DFT results

We ran r2SCAN+rVV10 on a rearranged hydroxyl-terminated (OH) hexagonal La$_{2}$O$_{3}$(0001) slab after HF adsorption at 6.7 molecules nm⁻² (lateral cell area of 1.20 nm²) (remark: a rebuilt layer, which a real surface needn't reach; from a provisional projection) and found that its mean O–La back-bond ICOHP on the unmodified surface (bonds that stay intact, surface O later lifted and bonded to 1 added H) is -3.16 eV and its mean ICOHP per surviving O–La back bond on the modified surface (lifted surface O bonded to 1 of the added H atoms) is -2.83 eV.